Relaxed structures from a DFT study of the reaction BH2* → BH* + H* (decomposition of an adsorbed fragment; the group's H moves to a surface Si atom that is bonded to its site) at the two atoms of one dimer (Si-BH2 and bare Si) on otherwise H-covered 3C-SiC(001)-2×1

They can include metastable forms and reference structures, such as a clean host or a free molecule. Learned potentials proposed many of the starting structures, and made any amorphous part.

A slab (BC48H32Si64, net moment 1 μB), relaxed in r2SCAN+rVV10 with the first 48 atoms held:
145
Lattice="12.311 0 0 0 12.311 0 0 0 22.5" pbc="T T F"
H 1.539 1.739 6
H 4.617 1.739 6
H 7.694 1.739 6
H 10.772 1.739 6
H 1.539 4.416 6
H 4.617 4.416 6
H 7.694 4.416 6
H 10.772 4.416 6
H 1.539 7.895 6
H 4.617 7.895 6
H 7.694 7.895 6
H 10.772 7.895 6
H 1.539 10.572 6
H 4.617 10.572 6
H 7.694 10.572 6
H 10.772 10.572 6
Si 1.539 1.21 7.393
Si 4.617 1.21 7.393
Si 7.694 1.21 7.393
Si 10.772 1.21 7.393
Si 1.539 4.946 7.393
Si 4.617 4.946 7.393
Si 7.694 4.946 7.393
Si 10.772 4.946 7.393
Si 1.539 7.365 7.393
Si 4.617 7.365 7.393
Si 7.694 7.365 7.393
Si 10.772 7.365 7.393
Si 1.539 11.101 7.393
Si 4.617 11.101 7.393
Si 7.694 11.101 7.393
Si 10.772 11.101 7.393
C 0 1.539 8.399
C 3.078 1.539 8.399
C 6.156 1.539 8.399
C 9.233 1.539 8.399
C 0 4.617 8.399
C 3.078 4.617 8.399
C 6.156 4.617 8.399
C 9.233 4.617 8.399
C 0 7.694 8.399
C 3.078 7.694 8.399
C 6.156 7.694 8.399
C 9.233 7.694 8.399
C 0 10.772 8.399
C 3.078 10.772 8.399
C 6.156 10.772 8.399
C 9.233 10.772 8.399
Si 3.09 0 9.525
Si 6.145 0 9.525
Si 9.246 0 9.526
Si 12.298 0 9.527
Si 3.089 3.077 9.454
Si 6.148 3.077 9.455
Si 9.244 3.079 9.46
Si 12.297 3.079 9.46
Si 3.091 6.155 9.523
Si 6.146 6.156 9.525
Si 9.243 6.156 9.529
Si 12.296 6.156 9.528
Si 3.089 9.234 9.454
Si 6.148 9.234 9.455
Si 9.244 9.231 9.46
Si 12.297 9.232 9.46
C 1.539 3.079 10.537
C 7.696 3.081 10.535
C 1.539 9.232 10.537
C 7.696 9.23 10.534
C 1.539 0 10.575
C 4.616 0 10.622
C 7.697 0 10.571
C 10.773 0 10.63
C 4.615 3.072 10.576
C 10.772 3.083 10.597
C 1.538 6.156 10.575
C 4.616 6.156 10.621
C 7.694 6.156 10.575
C 10.771 6.155 10.635
C 4.615 9.239 10.576
C 10.772 9.228 10.597
Si 1.539 1.551 11.624
Si 7.696 1.552 11.619
Si 1.536 4.605 11.622
Si 7.687 4.612 11.632
Si 1.537 7.706 11.622
Si 7.687 7.699 11.632
Si 1.539 10.76 11.624
Si 7.696 10.759 11.619
Si 4.62 1.549 11.711
Si 10.77 1.552 11.722
Si 4.627 4.595 11.698
Si 10.763 4.613 11.735
Si 4.627 7.716 11.698
Si 10.763 7.698 11.734
Si 4.62 10.762 11.711
Si 10.77 10.759 11.722
C 6.177 1.541 12.747
C 6.169 4.601 12.743
C 6.169 7.71 12.743
C 6.177 10.77 12.747
C 0.021 1.546 12.762
C 3.061 1.545 12.756
C 9.211 1.546 12.759
C 0.028 4.617 12.777
C 3.07 4.605 12.75
C 9.199 4.619 12.778
C 0.028 7.694 12.777
C 3.07 7.705 12.751
C 9.199 7.692 12.778
C 0.021 10.765 12.762
C 3.061 10.766 12.756
C 9.211 10.765 12.759
Si 2.78 6.155 13.736
Si 0.351 0 13.792
Si 2.733 0 13.788
Si 6.502 0 13.781
Si 8.882 0 13.788
Si 0.353 3.074 13.812
Si 2.736 3.072 13.805
Si 6.494 3.072 13.795
Si 8.874 3.075 13.811
Si 0.344 6.155 13.816
Si 6.333 6.156 13.832
Si 8.811 6.156 13.833
Si 0.353 9.237 13.812
Si 2.736 9.239 13.805
Si 6.494 9.239 13.795
Si 8.874 9.236 13.811
H 3.443 0 15.093
H 5.787 0 15.082
H 9.591 0 15.093
H 11.954 0 15.097
H 5.772 3.036 15.088
H 3.457 3.079 15.102
H 9.591 3.064 15.111
H 11.953 3.074 15.115
H 3.653 6.154 15.052
H 11.946 6.155 15.123
H 3.456 9.233 15.102
H 9.591 9.247 15.111
H 11.953 9.237 15.115
H 5.772 9.276 15.088
B 5.054 6.157 15.407
H 4.97 5.138 16.031
H 4.969 7.179 16.026
